Calculated properties

Calculations on monoclinic Pt<sub>2</sub>SSe<sub>2</sub>Te in #4 with mTASK yield a theoretical minimum vertical band gap of 1.810 eV.
With DFT (r2SCAN), we obtain for the (100) surface of YCuBi2 in P4/nmm (4.5 Å film) (remark: doubtful: the gap is so narrow that the bands may be crossed or inverted) a theoretical minimum vertical band gap of 0.337 eV.